DFT results

crystal; system; method; remark; initial-state ΔBE(O 1s) vs. the O mean in the defect-free film [eV]; O 1s binding energy shift without final-state effects, relative to the same atom in the absence of the defect [eV]
InGaZnO4 (amorphous, low density, 5.24 g/cm³); "O atom (bonded to 3 In and 1 Ga; 3.91 Å from the defect) at an O vacancy (charge 0; the missing O was bonded to 2 In and 1 Zn; nearest metals In at 1.8 Å, Zn at 2.1 Å, In at 2.5 Å, Ga at 3.1 Å and Ga at 3.6 Å)"; r2SCAN; "not checked against measurements; a learned potential made the glass; with the core hole its sign may differ"; 0.39; 0.06